First-principles data

crystal	space group	method	remark	ΔH_mix relative to PtAgPb (Imma) and PtAgMg (Imma) [meV per atom]
PbMg3Ag4Pt4	Pmm2, orthorhombic	LAK	doubtful: it includes the strain energy of another functional's geometry	1.579